{"formula": "delta′-SrSiO3", "xc": "HSE06", "theoretical smallest direct gap [eV]": 6.53}
{"formula": "P63/mmc RhTe(10-10) on P63/mmc Al5C3N(0001)", "xc": "r2SCAN+rVV10", "minimum distance across the interface d_min [Å]": 2.91, "interface dipole Δ [eV]": 0.598}
{"formula": "Ge(111)/t-ZrO2(100) interface, lattice match 2", "xc": "r2SCAN+rVV10", "work of separation [J m-2]": 1.09, "minimum distance across the interface d_min [Å]": 1.81, "interface dipole Δ [eV]": 1.60}
{"formula": "Fm-3m SrSe(100) on Fm-3m PbSe(100), fit 2", "xc": "r2SCAN+rVV10 with HSE06 band edges", "ΔEv (SrSe relative to PbSe) [eV]": -0.782, "ΔEc (SrSe relative to PbSe) [eV]": 1.85}
{"formula": "NbP(001)/NiWO4(010) interface", "xc": "r2SCAN+rVV10 with HSE06 band edges", "remark": "this method failed a lab check: a barrier's change between two metals on one substrate", "φBn [eV]": 0.526, "φBp [eV]": 3.36}
{"formula": "SrHg(110)/SrF2(110) interface, lattice match 2", "xc": "r2SCAN+rVV10", "minimum distance across the interface d_min [Å]": 2.46, "interface dipole Δ [eV]": 2.17}
{"formula": "I-42d CuGaS2(110) on Pnma GeS(001)", "xc": "r2SCAN+rVV10 with HSE06 band edges", "ΔEv (CuGaS2 relative to GeS) [eV]": -0.155, "ΔEc (CuGaS2 relative to GeS) [eV]": 0.340}
{"formula": "Ti(0001)/MgPd(111) interface", "xc": "r2SCAN+rVV10", "work of separation [J m-2]": 3.58, "minimum distance across the interface d_min [Å]": 2.46, "Φ(Ti) − Φ(MgPd) [eV]": 0.278}
{"formula": "BeSiN2(100)/TiO2(100) [P42/mnm] heterojunction", "xc": "r2SCAN+rVV10 with HSE06 band edges", "ΔEv (BeSiN2 relative to TiO2) [eV]": 0.363, "ΔEc (BeSiN2 relative to TiO2) [eV]": 3.49}
{"formula": "interface between Fe(110) and Y2O3(110)", "xc": "r2SCAN+rVV10 with HSE06 band edges", "φBn [eV]": 2.13}
{"formula": "monoclinic MoO2(010)/MnPt(101) interface, lattice match 2", "xc": "r2SCAN+rVV10", "work of separation [J m-2]": 2.28, "minimum distance across the interface d_min [Å]": 1.85, "Φ(MoO2) − Φ(MnPt) [eV]": -0.269}
{"formula": "CuHg2Te3", "sg": "Imm2", "xc": "r2SCAN+rVV10", "bulk modulus K [GPa]": 50}
{"formula": "Ta(110)/GdTaO4(010) interface", "xc": "r2SCAN+rVV10 with HSE06 band edges", "remark": "this method failed a lab check: a barrier's change between two metals on one substrate; 4f levels left out", "φBn [eV]": 1.18, "φBp [eV]": 4.42}
{"formula": "Cu(111)/TeO2(100) interface", "xc": "r2SCAN+rVV10", "minimum distance across the interface d_min [Å]": 2.07, "interface dipole Δ [eV]": 1.00}
{"formula": "VZn2", "sg": "I4/mmm", "case": "(001) surface", "xc": "r²SCAN", "surface energy γ [J m-2]": 1.33}
{"formula": "monolayer GaTe stacked on monolayer WSeS", "xc": "HSE06 with r2SCAN's spin-orbit shift", "theoretical band gap Eg of WSeS [eV]": 1.90, "theoretical band gap Eg of GaTe [eV]": 2.11}